| formula | space group | theory | remark | magnetic moment [μB per atom] |
|---|---|---|---|---|
| Nb4Ni3Ge7 | F222 | r²SCAN | - | 0.00 |
| CdSnP8O22 | P-1 | r²SCAN | - | 0.00 |
| Mg6AsPN2 | R32 | r2SCAN+rVV10 | - | 0.00 |
| MgGaAlTe4 | I-4 | r²SCAN | - | 0.00 |
| La5Y3O12 | P1 | HSE06 | - | 0.00 |
| SrB2S4 | Cccm | r²SCAN | - | 0.00 |
| Th11O12Te10 | I4/mmm | r2SCAN+rVV10 | - | 0.00 |
| HgF2 | P42/mnm | HSE06 | - | 0.00 |
| zirconium tungstate (ZrW2O8) | P-1 | r2SCAN+rVV10 | - | 0.00 |
| rutile (titanium dioxide) | - | HSE06 | - | 0.00 |
| Ba3As2S6 | R3c | optB86b-vdW | - | 0.00 |
| CaMg2Zr3N6 | R3m | r²SCAN | - | 0.00 |
| Co21Cu6Al25Ge2 | R-3m | r²SCAN | the magnetic order is undecided | 0.24 |
| CaIn2Te2 | R-3m | r2SCAN+rVV10 | - | 0.00 |
| ordered W0.5Mo0.5S2 | Pm | vdW-DF3-opt2 | - | 0.00 |
| CuBS2 | Pna2_1 | r²SCAN | - | 0.00 |
| Ca3La5N7 | R3m | r²SCAN | - | 0.00 |
| pyrochlore lutetium titanate | - | HSE06 | - | 0.00 |
| vanadium pentoxide (V2O5) | P2_12_12_1 | r2SCAN+U | - | 0.00 |
| Na2Sc6Hf3N6 | P63/mmc | r2SCAN+rVV10 | the magnetic order is undecided | 0.00 |
| Rb5Ti24Cl29 | C2/m | r2SCAN+rVV10 | - | 0.00 |
| YZnAsO | R-3m | r2SCAN+rVV10 | - | 0.00 |
| Gd2Th2UO10 | C2/m | r²SCAN | - | 0.00 |
| zircon-type yttrium phosphate | - | r²SCAN | - | 0.00 |